First-principles data

formula & space group & case & functional & remark & E$_{vac}$ − E$_F$ [eV] \\
\hline
tetragonal BaMn$_2$Ge$_2$ (barium manganese germanide) & I4/mmm & (101) facet, t$_{film}$ = 11.5 Å & HISS & doubtful & 4.22 \\
FeCoPt & I4mm & (110) surface, 5.7 Å film & HSE06 hybrid DFT & doubtful: the cells may be in different spin or electronic states, so their differences needn't come from the stated change & 4.78 \\
tetragonal Hf-Rh-Zn compound Hf$_4$Rh$_3$Zn & I4/mmm & (100) facet, t$_{film}$ = 11.6 Å & DFT (PBEsol) & doubtful: the cells may differ in a second way, such as a distortion that only some of them made, so their differences needn't come from the stated change & 4.19 \\
monoclinic Ti-V compound TiV$_5$ & C2/m & (110) facet, t$_{film}$ = 14.5 Å & DFT-LDA & - & 4.15 \\
MnPd2Sn & Fm-3m & (110) surface, 4.5 Å film & r2SCAN meta-GGA & - & 4.27 \\
hexagonal Zr-Pt-Cu-Al compound Zr$_3$PtCu$_2$Al$_3$ & P$\bar{6}$2m & (10$\bar{1}$0) facet, t$_{film}$ = 17.0 Å & r2SCAN+SOC & - & 3.27 \\
CoPt$_2$O$_6$ (cobalt platinum oxide) & - & (10-10) film, thickness: approx. 13 Å, indexing: ordered cell & r2SCAN meta-GGA & doubtful & 5.63 \\
hexagonal Ti$_4$SiC$_2$Sb & P$\bar{6}$m2 & (11$\bar{2}$0) facet, t$_{film}$ = 7.8 Å & HSE12 & - & 3.74 \\
hexagonal U-Rh-In compound URhIn & P$\bar{6}$2m & (10$\bar{1}$0) facet, t$_{film}$ = 12.3 Å & HSE06 hybrid DFT & - & 3.32 \\
monoclinic Pd-Ni-Sn compound PdNi$_2$Sn$_4$ & C2/m & (110) facet, t$_{film}$ = 7.8 Å & r2SCAN+rVV10 & - & 4.67 \\
tetragonal Ca-Au-Ga-Al compound CaAu$_2$GaAl & P4/nmm & (100) facet, t$_{film}$ = 4.3 Å & r2SCAN meta-GGA & - & 3.81 \\
rhombohedral MoNi$_2$Si$_3$ (molybdenum nickel silicide) & R3m & (11$\bar{2}$0) facet, t$_{film}$ = 5.6 Å & HSE06 hybrid DFT & - & 4.48 \\
tetragonal Co-Pd-Ni compound Co$_2$PdNi$_2$ & I4/mmm & (110) facet, t$_{film}$ = 3.6 Å & HSE06 hybrid DFT & doubtful: the cells may be in different spin or electronic states, so their differences needn't come from the stated change & 4.43 \\
Zr3TiAs4 & P3m1 & (11-20) surface, 3.7 Å film & HSE06 hybrid DFT & - & 4.55 \\
tetragonal Ag-Zn compound Ag$_4$Zn$_5$ & I4/mmm & (100) facet, t$_{film}$ = 16.5 Å & HSE06 hybrid DFT & - & 4.05 \\
In3Ga2Te5 & I4/mmm & (110) surface, 9.1 Å film & HSE06 hybrid DFT & - & 4.69 \\
trigonal Co-Au-In compound CoAuIn$_3$ & P3m1 & (11$\bar{2}$0) facet, t$_{film}$ = 4.5 Å & r2SCAN+rVV10 & - & 4.33 \\
Ti2Mo3S10 & Cm & sheet, 2 layers & rev-vdW-DF2 & - & 6.12 \\
orthorhombic Sc-Hf-Ag compound ScHfAg & Pnma & (100) facet, t$_{film}$ = 9.5 Å & DFT (PBEsol) & - & 3.49 \\
hexagonal Sr-Pd-Sn-Bi compound Sr$_3$PdSn$_3$Bi$_2$ & P$\bar{6}$2m & (10$\bar{1}$0) facet, t$_{film}$ = 21.2 Å & DFT (PBEsol) & - & 2.94 \\
tetragonal In$_2$PAs & P4/mmm & (110) facet, t$_{film}$ = 8.3 Å & HSE06 hybrid DFT & - & 4.87 \\
eta-Ti3N2 & R-3m & (11-20) surface, 8.9 Å film & r2SCAN meta-GGA & - & 3.06 \\
monoclinic Y$_6$BSe$_3$S$_2$ & C2/m & (010) facet, t$_{film}$ = 17.6 Å & MVS & - & 2.30 \\
tetragonal Mg$_2$LaInSi (magnesium lanthanum indium silicide) & I4mm & (100) facet, t$_{film}$ = 6.6 Å & AM05 & - & 3.14 \\
tetragonal BaZnGe$_3$ (barium zinc germanide) & I4mm & (100) facet, t$_{film}$ = 4.7 Å & EV93 & - & 3.24 \\
Hf$_2$TaSSe$_5$ & - & bismuth incorporated on the tantalum sublattice in a sheet, 1 in every 5 substituted & DFT (PBEsol) & - & 5.11 \\
rhombohedral Rh-Co-Ni compound RhCo$_5$Ni & R3m & (11$\bar{2}$0) facet, t$_{film}$ = 5.0 Å & r2SCAN meta-GGA & - & 4.43 \\
W-Ir-Co compound WIrCo$_2$ & - & (010) film, film thickness ca. 9 Å, Miller–Bravais indices {10-10} in the underlying hexagonal lattice & DFT (PBEsol) & - & 5.16 \\
orthorhombic Sc$_2$CuSe (scandium copper selenide) & Cmcm & (110) facet, t$_{film}$ = 10.8 Å & DFT (PBEsol) & - & 3.11 \\
Sc3PdGa2 & - & (101) film, about 9 Å thick ({310} on the underlying cubic axes) & HSE06 hybrid DFT & - & 3.61 \\
orthorhombic HfPdSi$_2$ (hafnium palladium silicide) & Pmc2$_1$ & (010) facet, t$_{film}$ = 7.0 Å & r2SCAN meta-GGA & - & 3.42 \\
ZrTaC2 & Pmmn & (010) surface, 6.8 Å film & BLYP & - & 3.10 \\